Computed values

With B3LYP-D4/C-PCM, we obtain for the second intermediate minimum along the reaction coordinate for Si–N scission by H₃PO₄ in the water-solvated silicon nitride model cluster Si(OH)₂F-NHSiH₃ (3 further explicit waters, etchant at 1 mol/L, associative path; at this point: adduct) a d(Si–N) for the bond to the leaving group of 1.953 Å.

With ωB97X-D3(BJ), we obtain for gaseous Si(NMe2)2(OMe) (name: bis(dimethylamido)(methoxo)silicon) a Si–N interatomic distance (central atom to ligand) of 1.720 Å, a distance between Si and O of 1.662 Å, a θ_N-Si-N of 109 degrees, a smallest angle subtended at silicon by its nitrogen and oxygen neighbours of 103 degrees and a widest N–Si–O angle of 114 degrees.

Calculations on the second intermediate minimum along the reaction coordinate for Si–N scission by H₃PO₄ in the water-solvated silicon nitride model cluster Si(NH₂)₂(OH)-NHSiH₃ (3 further explicit waters, etchant at 1 mol/L, associative path; at this point: adduct) with B3LYP-D4/C-PCM yield a d(Si–N) for the bond to the leaving group of 1.970 Å.

With B3LYP-D4/C-PCM, we obtain for the second transition state in the aqueous cleavage of the Si-N bond of Si(NH2)3-NHSiH3 (a cluster model of silicon nitride) by water (helped by H2PO4⁻) (3 further explicit waters, etchant at 1 mol/L, associative path; at this point: H transfer) a d(Si–N) for the bond to the leaving group of 1.784 Å and an absolute value of the imaginary frequency of 583 cm⁻¹.

Calculations on TS3 of the aqueous Si(NH₂)F₂-NHSiH₃ + OH⁻ reaction (Si–N cleavage, cluster model of SiN_x) (3 further explicit waters, etchant at 1 mol/L, associative path; at this point: Si-N breaks and H transfer) with B3LYP-D4/C-PCM yield a d(Si–N) for the bond to the leaving group of 2.142 Å and an absolute value of the imaginary frequency of 552 cm⁻¹.

Calculations on the second intermediate in the aqueous cleavage of the Si-N bond of Si(NH2)2F-NHSiH3 (a cluster model of silicon nitride) by NH2OH (by its O) (3 further explicit waters, etchant at 1 mol/L, associative path; at this point: adduct) with B3LYP-D4/C-PCM yield a d(Si–N) for the bond to the leaving group of 1.772 Å, a new-bond length d(Si–O) of 1.786 Å and an entering group–reaction centre–leaving group bond angle of 88 degrees.

With B3LYP-D4/C-PCM, we obtain for the sixth transition state in the aqueous cleavage of the Si-N bond of Si(NH2)F2-NH2 (a cluster model of silicon nitride) by water (helped by H3PO4) (3 further explicit waters, etchant at 1 mol/L, associative path; at this point: Si-O forms and H transfer) a d(Si–N) for the bond to the leaving group of 1.912 Å, an absolute value of the imaginary frequency of 83 cm⁻¹, a bond-forming Si–O distance of 2.758 Å and a ∠(incoming group···central atom–leaving group) of 82 degrees.

With ωB97X-D3(BJ), we obtain for the product complex of the gas-phase protolysis SiH3N(CH3)2 + HCOOH → SiH3OCHO + HN(CH3)2 (singlet) a r_Si–N (bond cleaved in the reaction) of 2.21 Å, a MBO(Si–N) for the bond broken during the reaction of 0.36, a r_H–O (bond cleaved in the reaction) of 4.58 Å, a MBO(H–O) for the bond broken during the reaction of 0.00, a separation of the silicon and oxygen atoms between which the reaction forms a bond of 1.76 Å and a Si–O Mayer BO (bond made in the reaction) of 0.86.

Calculations on the first activated complex in the rupture of the Si–N bond of SiF₃–NHSiH₃ (a cluster mimicking silicon nitride) by HF₂⁻ in aqueous medium (no further explicit waters, etchant at 1 mol/L, associative path; at this point: Si-F forms) with B3LYP-D4/C-PCM yield a d(Si–N) for the bond to the leaving group of 1.662 Å, an absolute value of the imaginary frequency of 41 cm⁻¹, a bond-forming Si–F distance of 3.011 Å and a ∠(incoming group···central atom–leaving group) of 64 degrees.

Calculations on the first transition state in the aqueous cleavage of the Si-N bond of Si(NHSiH3)(NH2)2-NH2 (a cluster model of silicon nitride) by F⁻ (3 further explicit waters, etchant at 1 mol/L, associative path; at this point: Si-F forms) with B3LYP-D4/C-PCM yield a d(Si–N) for the bond to the leaving group of 1.771 Å, an absolute value of the imaginary frequency of 141 cm⁻¹, a bond-forming Si–F distance of 2.390 Å and a ∠(incoming group···central atom–leaving group) of 176 degrees.

With B3LYP-D4/C-PCM, we obtain for the first intermediate in the aqueous cleavage of the Si-N bond of Si(NH2)2F-NHSiH3 (a cluster model of silicon nitride) by acid hydrolysis with H3O⁺ (6 further explicit waters, etchant at 1 mol/L, associative path; at this point: adduct) a d(Si–N) for the bond to the leaving group of 1.721 Å, a new-bond length d(Si–O) of 1.736 Å and an entering group–reaction centre–leaving group bond angle of 117 degrees.

Calculations on the transition state of the gas-phase silylation SiH(N(CH3)2)3 + SiH4 → CH3N(CH3)SiH(SiH3)N(CH3)CH3 + HN(CH3)2 (along the singlet reaction coordinate) with ωB97X-D3(BJ) yield a r_Si–N (breaking bond) of 1.89 Å, a Mayer bond order of the breaking Si–N bond of 0.69, a r_H–Si (breaking bond) of 2.36 Å, a Mayer bond order of the breaking H–Si bond of 0.28, an interatomic distance of the nascent Si-Si bond of 3.02 Å and a forming Si···Si Mayer bond order of 0.45.

With B3LYP-D4/C-PCM, we obtain for the third intermediate in the aqueous cleavage of the Si-N bond of Si(NHSiH3)F2-NHSiH3 (a cluster model of silicon nitride) by water (helped by H3PO4) (3 further explicit waters, etchant at 1 mol/L, associative path; at this point: adduct) a d(Si–N) for the bond to the leaving group of 1.917 Å, a new-bond length d(Si–O) of 1.628 Å and an entering group–reaction centre–leaving group bond angle of 95 degrees.

With B3LYP-D4/C-PCM, we obtain for the third transition state in the aqueous cleavage of the Si-N bond of Si(NH2)3-NH2 (a cluster model of silicon nitride) by OH⁻ (3 further explicit waters, etchant at 1 mol/L, associative path; at this point: Si-N breaks and H transfer) a d(Si–N) for the bond to the leaving group of 2.378 Å and an absolute value of the imaginary frequency of 117 cm⁻¹.

Calculations on the third transition state in the aqueous cleavage of the Si-N bond of SiH(NH2)2-NHSiH3 (a cluster model of hydrogen-rich nitride or polysilazane) by OH⁻ (3 further explicit waters, etchant at 1 mol/L, associative path; at this point: Si-N breaks) with B3LYP-D4/C-PCM yield a d(Si–N) for the bond to the leaving group of 2.500 Å and an absolute value of the imaginary frequency of 125 cm⁻¹.

Calculations on the gas-phase protolysis SiCl(CH3)3 + N2H4 → Si(CH3)3(NHNH2) + HCl with ωB97X-D3(BJ) yield a length of the newly formed Si–N bond in the first product of 1.74 Å, a Mayer bond order of the new Si-N bond in the first product of 1.11, a first product's Hirshfeld charge on silicon of 0.41 e, a r_H–Cl (new bond in product 2) of 1.28 Å and a H-Cl Mayer BO (bond formed, product 2) of 0.99.

Calculations on the second intermediate along the pathway by which H₃PO₄ breaks the Si–N bond of Si(NH₂)₃-NHSi(CH₃)₃ (a cluster representing SiCN) in water (3 further explicit waters, etchant at 1 mol/L, associative path; at this point: adduct) with B3LYP-D4/C-PCM yield a d(Si–N) for the bond to the leaving group of 1.869 Å, a new-bond length d(Si–O) of 1.746 Å and an entering group–reaction centre–leaving group bond angle of 92 degrees.

With B3LYP-D4/C-PCM, we obtain for the first TS along the Si-N cleavage path for attack of H₃PO₄ on the silicon nitride model cluster Si(NH₂)₃-NHSi(NH₂)₃ (solvent: water) (3 further explicit waters, etchant at 1 mol/L, associative path; at this point: Si-O forms) a d(Si–N) for the bond to the leaving group of 1.713 Å, an absolute value of the imaginary frequency of 35 cm⁻¹, a bond-forming Si–O distance of 2.566 Å and a ∠(incoming group···central atom–leaving group) of 74 degrees.

Calculations on the third transition state in the aqueous cleavage of the Si-N bond of Si(OSiH3)(NH2)2-NHSiH3 (a cluster model of silicon oxynitride) by water (helped by H3PO4) (3 further explicit waters, etchant at 1 mol/L, associative path; at this point: Si-O forms) with B3LYP-D4/C-PCM yield a d(Si–N) for the bond to the leaving group of 1.751 Å, an absolute value of the imaginary frequency of 119 cm⁻¹, a bond-forming Si–O distance of 2.657 Å and a ∠(incoming group···central atom–leaving group) of 77 degrees.

With B3LYP-D4/C-PCM, we obtain for the second transition state in the aqueous cleavage of the Si-N bond of Si(OH)3-NHSi(OH)3 (a cluster model of silicon nitride) by water (3 further explicit waters, in pure water, associative path; at this point: 2 H transfers) a d(Si–N) for the bond to the leaving group of 2.068 Å and an absolute value of the imaginary frequency of 338 cm⁻¹.

Calculations on the second intermediate in the aqueous cleavage of the Si-N bond of SiF2-NH in the ring SiF2NH(SiH2NH)2 (a cluster model of silicon nitride) by HF2⁻ (3 further explicit waters, etchant at 1 mol/L, associative path; at this point: adduct) with B3LYP-D4/C-PCM yield a d(Si–N) for the bond to the leaving group of 1.997 Å, a new-bond length d(Si–O) of 1.815 Å and an entering group–reaction centre–leaving group bond angle of 172 degrees.

With B3LYP-D4/C-PCM, we obtain for the fourth transition state in the aqueous cleavage of the Si-N bond of Si(NH2)3-NHCH3 (a cluster model of SiCN) by HF with H3O⁺ (3 further explicit waters, etchant at 1 mol/L, its parts already together, associative path; at this point: Si-F forms) a d(Si–N) for the bond to the leaving group of 1.889 Å, an absolute value of the imaginary frequency of 162 cm⁻¹, a bond-forming Si–F distance of 2.429 Å and a ∠(incoming group···central atom–leaving group) of 167 degrees.

Calculations on the sixth transition state in the aqueous cleavage of the Si-N bond of Si(NH2)2(OH)-NHSiH3 (a cluster model of silicon nitride) by water (helped by acetic acid) (3 further explicit waters, etchant at 1 mol/L, associative path; at this point: 2 H transfers) with B3LYP-D4/C-PCM yield a d(Si–N) for the bond to the leaving group of 1.892 Å and an absolute value of the imaginary frequency of 1108 cm⁻¹.

With ωB97X-D3(BJ), we obtain for the product complex of the gas-phase ligand exchange Cu(Me-amd) + Si2H6 → CuH + CH3NC(CH3)N(CH3)SiH2SiH3 (singlet; Me-amd: N,N'-dimethylacetamidinate) a separation of the silicon and nitrogen atoms between which the reaction forms a bond of 1.79 Å and a Si–N Mayer BO (bond made in the reaction) of 0.94.

Calculations on the first TS along the Si-N cleavage path for attack of H₃PO₄ on the silicon nitride model cluster Si(NH₂)F₂-NH₂ (solvent: water) (3 further explicit waters, etchant at 1 mol/L, associative path; at this point: Si-O forms and H transfer) with B3LYP-D4/C-PCM yield a d(Si–N) for the bond to the leaving group of 1.661 Å, an absolute value of the imaginary frequency of 854 cm⁻¹, a bond-forming Si–O distance of 3.029 Å and a ∠(incoming group···central atom–leaving group) of 72 degrees.

With ωB97X-D3(BJ), we obtain for the transition state of the gas-phase ligand exchange SiH3N(CH3)2 + SiH2Cl2 → SiH3Cl + SiH2ClN(CH3)2 (singlet path) a r(Si–N) for the bond being formed of 1.84 Å and a Mayer bond order of the developing silicon–nitrogen bond of 0.80.

Calculations on the fourth intermediate in the aqueous cleavage of the Si-N bond of Si(NH2)3-N(SiH3)2 (a cluster model of silicon nitride) by H3PO4 with H3O⁺ (3 further explicit waters, etchant at 1 mol/L, its parts already together, associative path; at this point: adduct) with B3LYP-D4/C-PCM yield a d(Si–N) for the bond to the leaving group of 1.802 Å.

Calculations on the transition state of the gas-phase ligand exchange Mo((CH3)3CN)2(N(CH3)2)2 + Si2H6 → MoH((CH3)3CN)2(N(CH3)2) + CH3N(CH3)SiH2SiH3 (singlet path) with ωB97X-D3(BJ) yield a r(Si–N) for the bond being formed of 1.94 Å and a Mayer bond order of the developing silicon–nitrogen bond of 0.63.

With B3LYP-D4/C-PCM, we obtain for the first transition state in the aqueous cleavage of the Si-N bond of Si(NH2)2F-NH2 (a cluster model of silicon nitride) by acid hydrolysis with H3O⁺ (3 further explicit waters, etchant at 1 mol/L, associative path; at this point: Si-O forms) a d(Si–N) for the bond to the leaving group of 1.700 Å, an absolute value of the imaginary frequency of 78 cm⁻¹, a bond-forming Si–O distance of 2.916 Å and a ∠(incoming group···central atom–leaving group) of 76 degrees.

Calculations on the first intermediate in the aqueous cleavage of the Si-N bond of Si(OH)3-NHSiH3 (a cluster model of silicon nitride) by NH2OH (by its O) (3 further explicit waters, etchant at 1 mol/L, associative path; at this point: adduct) with B3LYP-D4/C-PCM yield a d(Si–N) for the bond to the leaving group of 2.002 Å.

Calculations on the fourth transition state in the aqueous cleavage of the Si-N bond of Si(NH2)2(OH)-NHSiH3 (a cluster model of silicon nitride) by water (helped by NH4⁺) (3 further explicit waters, etchant at 1 mol/L, associative path; at this point: Si-N breaks) with B3LYP-D4/C-PCM yield a d(Si–N) for the bond to the leaving group of 2.499 Å and an absolute value of the imaginary frequency of 139 cm⁻¹.

Calculations on gaseous Si(NH2)(NMe2)2 (name: amidobis(dimethylamido)silicon) with ωB97X-D3(BJ) yield a Si–N interatomic distance (central atom to ligand) of 1.734 Å, a N-Si-N bond angle (min.) of 108 degrees and a largest ∠N–Si–N of 109 degrees.